Computed values

Calculations on AuAlSn (space group C2/m) with DFT (r2SCAN) yield a mean Au Bader volume of 30.0 Å³, a mean Al Bader volume of 8.4 Å³ and a mean Sn Bader volume of 23.5 Å³. Calculations on gallium antimonate (space group Cmmm) with hybrid DFT (HSE06) yield a calculated smallest direct gap of 3.05 eV, a calculated Eg (with SOC) of 3.06 eV and a calculated minimum vertical band gap in the presence of SOC of 3.06 eV. With DFT (r2SCAN), we obtain for YScMgRu (space group P4mm) a Mg-site Vzz of -0.29 ×10²¹ V/m², a Mg quadrupolar asymmetry parameter ηQ of 0.00, a modulus of the magnesium nuclear quadrupole coupling e²Qq/h of 1.38 MHz, a highest nuclear quadrupole resonance frequency of magnesium of 0.413 MHz, a Ru-site Vzz of 4.07 ×10²¹ V/m² and a Ru quadrupolar asymmetry parameter ηQ of 0.00. Calculations on Li₂Ga₂Te₃Se (space group C2) with r2SCAN+rVV10 yield a calculated bandgap of 2.17 eV.